Compound & Symmetry & System & Functional & Remark & Result \\
\hline
nitrided SiO2 on 4H-SiC(11-20) & - & C atom (bonded to 1 C at 1.58 Å and 3 Si at 1.91 to 1.93 Å; bonded to the added C; 2.1 Å into the 4H-SiC from the interface) at C on Si's site (charge 0; 0.9 Å into the 4H-SiC from the interface) in a stack & HSE06 hybrid DFT & one small model of the interface & ground-state IAO charge of C -0.80 e \\
amorphous oxide with a metal composition of In:Ga:Zn = 1:4:1 & - & In atom (bonded to 6 O; 3.38 Å from the defect) at an O vacancy (charge +2; the missing O was bonded to 3 Ga; nearest metals Ga at 1.6 Å, Ga at 2.3 Å, Ga at 3.0 Å, Ga at 3.2 Å and Ga at 3.3 Å) & r2SCAN meta-GGA & such values missed their lab check, which had only other elements; a learned potential made the glass; includes a lasting rearrangement of the glass & ¹¹⁵In NQCC (C_Q) 193 MHz; EFG asymmetry parameter η 0.40 \\
reaction Sc(Me-amd)Cp2* → ScCp2* + Me-amd* on Sc/Si-terminated ScSi(010) (axes c < a < b) & - & Me-amd: N,N'-dimethylacetamidinate & RPBE//rev-vdW-DF2 & this method puts whole depositions too far uphill; an adsorbate's ring lies on the surface, and has nearly left its metal & ΔE$_{rxn}$ (species adsorbed separately) -0.82 eV \\
silicon (Si) & - & rhodium interstitial (Rh$_{i}$), charge +1, spin 1, about Td symmetry, nucleus: Si with 4 Si at 2.33 to 2.35 Å, 4.82 Å from the atom with the most spin, mean of 4 alike & HSE06 hybrid DFT & - & net unpaired spin inside the atomic Voronoi polyhedron 0.000 electrons; s-orbital spin population in the atom's PAW sphere -0.001 electrons; p-orbital spin population in the atom's PAW sphere -0.002 electrons; d-projected spin magnetization within the atom's PAW sphere 0.001 electrons \\
indium zinc oxide (amorphous, 1 In per 5 Zn) & - & O atom (bonded to 4 Zn; 2.07 Å from the defect) at interstitial H (charge +1; as a hydroxyl; nearest metals Zn at 2.4 Å, Zn at 2.5 Å, Zn at 2.5 Å, Zn at 2.6 Å and Zn at 2.6 Å) & HSE06 on r²SCAN geometries & such values missed their lab check; a learned potential made the glass; includes a lasting rearrangement of the glass & ¹⁷O QCC (C_Q) 2.81 MHz \\
gaseous NiCl2(SMe2) & - & name: dichloro(dimethyl sulfide)nickel & G0W0@ωB97X-D3(BJ)//ωB97X-D3(BJ) & not checked against measurements & vertical ionization energy from occupied level 25 (counted from the HOMO, degenerate levels as one) 15.9 eV; vertical ionization energy from occupied level 26 (counted from the HOMO, degenerate levels as one) 15.9 eV; vertical ionization energy from occupied level 27 (counted from the HOMO, degenerate levels as one) 16.4 eV; vertical ionization energy from occupied level 28 (counted from the HOMO, degenerate levels as one) 16.6 eV; vertical ionization energy from occupied level 29 (counted from the HOMO, degenerate levels as one) 21.0 eV; vertical ionization energy from occupied level 30 (counted from the HOMO, degenerate levels as one) 23.8 eV \\
monoclinic HfO$_{2}$(-111) with hydroxyl coverages of 2.3 OH/nm² (terminal) and 2.3 OH/nm² (bridging) & - & reaction O-H* + Cu(hfac)(vtms) → O-Cu(vtms)* + Hhfac (first ligand exchange; vtms = vinyltrimethylsilane), A = 1.31 nm² per surface cell & transition-state theory on ωB97M-V//r²SCAN+rVV10 & r2SCAN+rVV10 missed its lab check on barriers; a higher saddle may lie on the way; a lower path may exist; other bonds change too; the products lie above the transition state & log10 k (s⁻¹) for barrier crossing from the adsorbed state, 100 °C -12.8; log10 k (s⁻¹) for barrier crossing from the adsorbed state, 200 °C -7.2; log10 k (s⁻¹) for barrier crossing from the adsorbed state, 300 °C -3.6; log10 k (s⁻¹) for barrier crossing from the adsorbed state, 400 °C -1.0 \\
Cu2O & Pn-3m & Cl on O's site, net spin 1 μB at charge 0 and 0 μB at charge -1, in a metastable form at charge -1 & HSE06 hybrid DFT & it has rearranged away from the named sites; one charge is never the lowest (negative U); from an extrapolated curve; such barriers missed their lab check, and real ones can be far lower & E$_{b}$,p (classical, CC diagram, q = -1 before capture) 2.34 eV \\
H* release from Mo((CH$_{3}$)$_{3}$CN)2(N(CH$_{3}$)$_{2}$)2* to form Mo((CH$_{3}$)$_{3}$CN)2(CH$_{3}$NCH$_{2}$)(N(CH$_{3}$)$_{2}$)* on Mo(110) bearing a coadsorbed Si layer of 14.3 atoms per nm² & - & in-plane cell area 1.75 nm² & harmonic transition-state theory on RPBE//rev-vdW-DF2 & - & log₁₀ of the surface reaction probability per collision from the gas phase at 300 °C -32.4 \\
EtSH adsorbed on zinc-blende ZnS(110), with one H2S for each top Zn, a third of them split into SH and H & - & coverage 0.82 per nm², reacted: its S on 1 Zn, H2S came loose from the slab, and in the surface 1 S-Zn bond opened & ωB97M-V//r²SCAN+rVV10 & not checked against measurements; other products may be lower & reactive adsorption energy from the gas (negative if exothermic) -0.63 eV \\
reaction Ti(CH3)2Cp2* → Ti(cyclo[CCHCHCHCH])(CH3)2(Cp)* + H* on Si-terminated C54-TiSi2(111) precovered with 5.5 I per nm² & - & in-plane cell area 1.82 nm² & harmonic transition-state theory on RPBE//rev-vdW-DF2 & the surface itself rearranges; the layer rearranges into a higher form than its reference, and a lower one may exist; may be too fast, as any rise to the separated fragments isn't counted & log10(s$_{r}$) at 300 °C, with s$_{r}$ the reactive sticking coefficient without blocking by the layer -33.8 \\
bulk diffusion of Bi in Rh & - & - & r2SCAN meta-GGA & this method missed its lab check & sum of migration energy and any defect formation energy 3.18 eV \\